Computed values

According to HSE06, a Si DB (back bonds: 2 Ge, 1 O) near the HfO2/SiO2/Si0.75Ge0.25(001) interface (Si0.75Ge0.25 pseudomorphic to Si) (0.4 Å into the Si0.75Ge0.25 from interface 4, the lower (001) face of Si0.75Ge0.25 against SiO2, total charge 0, reaction: Si-H + HF → Si-F + H2) (remark: one path at one site in one model; the molecule starts bonded to another atom; an end point may not be fully relaxed; not checked against measurements) has an energy of the initial state relative to the neutral passivated site alone and HF in the gas of -0.61 eV.